According to PBE, a sheet of AsI3 has an E_vac − E_CBM of 4.05 eV. At the LDA level, a sheet of ZrSSe shows an E_vac − E_CBM of 5.52 eV. According to PBEsol, a sheet of ZrMoS4 (+2.4% biaxial strain in its plane) has an E_vac − E_CBM of 6.22 eV. According to LAK, a sheet of Bi2S3 (on the lattice of Bi2Se3) has an E_vac − E_CBM of 5.55 eV. According to HSE06@PBE, a two-dimensional crystal of Cl4HgZn has an E_vac − E_CBM of 4.30 eV. At the optB88-vdW level, a two-dimensional crystal of Sc2SeTe2 (+3% uniaxial strain in its plane, at right angles to a shortest lattice vector, other dimensions held) (remark: doubtful) shows an E_vac − E_CBM of 4.42 eV. According to PBE, a sheet of GeBiSbTe4 (+3% biaxial strain in its plane) (remark: doubtful) has an E_vac − E_CBM of 4.64 eV. According to rVV10, a two-dimensional crystal of Sb2Se2SnTe2 (remark: doubtful) has an E_vac − E_CBM of 4.54 eV. According to revPBE, a two-dimensional crystal of AsN2Sb (+0.75% biaxial strain in its plane) has an E_vac − E_CBM of 2.87 eV. At the PBE level, a two-dimensional crystal of SSeW (remark: doubtful) shows an E_vac − E_CBM of 3.21 eV. At the PBEsol level, a two-dimensional crystal of Se2W shows an E_vac − E_CBM of 3.47 eV. At the rVV10 level, a two-dimensional crystal of CaO4Sn3 (remark: doubtful) shows an E_vac − E_CBM of 3.55 eV. According to HSE06@PBE, a two-dimensional crystal of S2Zr (on the lattice of SnS2) has an E_vac − E_CBM of 4.81 eV. According to PBEsol, a two-dimensional crystal of BiScSe2Te (remark: doubtful) has an E_vac − E_CBM of 3.81 eV. At the PBEsol level, a two-dimensional crystal of Bi2CdTe4 (on the lattice of MnBi2Te4) shows an E_vac − E_CBM of 4.36 eV. At the PBE level, a sheet of WPCl (+1% biaxial strain in its plane) (remark: doubtful) shows an E_vac − E_CBM of 5.51 eV. According to HSE03, a two-dimensional crystal of Bi2SSeTe (-1.5% biaxial strain in its plane) (remark: doubtful) has an E_vac − E_CBM of 4.35 eV. At the PBEsol level, a two-dimensional crystal of Sb2SnTe4 (+3% biaxial strain in its plane) shows an E_vac − E_CBM of 4.74 eV. At the HSE06@PBE level, a two-dimensional crystal of Bi2SnTe4 shows an E_vac − E_CBM of 4.13 eV. At the SCAN level, a two-dimensional crystal of MoSe4W shows an E_vac − E_CBM of 3.89 eV. According to PW91, a two-dimensional crystal of GaInS2 (-3% biaxial strain in its plane) (remark: doubtful) has an E_vac − E_CBM of 4.13 eV. At the r²SCAN level, a two-dimensional crystal of GeSe (-3% biaxial strain in its plane) shows an E_vac − E_CBM of 3.33 eV. At the PBE level, a two-dimensional crystal of GaSe (+1.6% biaxial strain in its plane) shows an E_vac − E_CBM of 4.26 eV. According to LDA, a two-dimensional crystal of HfSe2 has an E_vac − E_CBM of 5.25 eV. According to r²SCAN, a two-dimensional crystal of Bi3SbTe6 has an E_vac − E_CBM of 4.20 eV. At the PBE level, a two-dimensional crystal of S2W (+3.2% uniaxial strain in its plane, at right angles to a shortest lattice vector) shows an E_vac − E_CBM of 4.10 eV. At the HSE06 level, a two-dimensional crystal of Bi2GeTe4 (remark: doubtful) shows an E_vac − E_CBM of 4.87 eV. According to PBEsol, a sheet of BiSbTe3 (-0.75% uniaxial strain in its plane, at right angles to a shortest lattice vector) has an E_vac − E_CBM of 4.34 eV. According to r²SCAN, a two-dimensional crystal of Sb2SeTe2 (+1% biaxial strain in its plane) has an E_vac − E_CBM of 4.48 eV. At the RPBE+D3 level, a two-dimensional crystal of Br6SnZn (+2% biaxial strain in its plane) shows an E_vac − E_CBM of 5.14 eV. According to r²SCAN, a two-dimensional crystal of Pt2S2SeSnTe3 (+1.2% uniaxial strain along a shortest lattice vector) (remark: doubtful) has an E_vac − E_CBM of 4.17 eV. At the rVV10+U level, a two-dimensional crystal of CoNiO4 shows an E_vac − E_CBM of 7.11 eV.